Calculated properties

PBEsol on HSE06 geometries run on aluminium nitride, S_N-Hf_Al, charge 0, spin 1, about C3v symmetry, nucleus: Al with 4 N at 1.86 to 1.96 Å, 2.78 Å from the atom with the most spin, mean of 3 alike (remark: the isotropic part lacks core polarization) finished: isotropic ²⁷Al HFCC = 8.14 MHz, b(²⁷Al) = (A_∥ − A_iso)/2 = 0.49 MHz